Compound & Symmetry & System & Method & Remark & Magnetic moment per atom [μB per atom] \\
\hline
INU & P4/nmm, no. 129 & - & LDA & - & 0.67 \\
Sc4FeCo3 & I4/mmm & (100) surface, 6.5 Å film & r²SCAN+rVV10 & - & 0.40 \\
Fe4Co3Pd & I4/mmm & - & HISS & - & 2.32 \\
GeI$_{6}$Mn$_{2}$ & P$\bar{3}$1m, no. 162 & 2D form, thickness of 2 layers & LDA & not the ground state & 1.11 \\
Br$_{10}$Cl$_{2}$CsIr$_{2}$Rb$_{3}$ & Pmm2, no. 25 & - & LDA & doubtful: the smearing may have much effect on the result & 0.00 \\
Sc$_{3}$SeSi & - & (100) surface slab, around 15 Å in thickness, indices relative to the ordered structure's axes, outermost Sc exchanged for Fe & HSE06 & - & 0.04 \\
gadolinium scandate (GdScO$_{3}$) & Pnma, no. 62 & - & PBEsol & - & 1.40 \\
MnSe$_{4}$SiTl$_{2}$ & I$\bar{4}$2m, no. 121 & (100) surface, 11.9 Å thick & r²SCAN+rVV10 & not the ground state & 0.62 \\
CrGaSe$_{3}$ & Cmc2$_{1}$, no. 36 & 2D form, 1L & HSE06 & - & 0.60 \\
BCo$_{6}$Sn$_{2}$ & Fm$\bar{3}$m, no. 225 & (111) surface, 17.2 Å thick & HSE06 & - & 1.12 \\
MnPt$_{2}$Zr & I$\bar{4}$m2, no. 119 & (100) surface, 5.9 Å thick & r2SCAN & - & 0.98 \\
Al$_{2}$CoFe & - & (110) surface slab, ≈8 Å thick, Co → Ir substitution at the outermost Co sites & r2SCAN & doubtful & 0.47 \\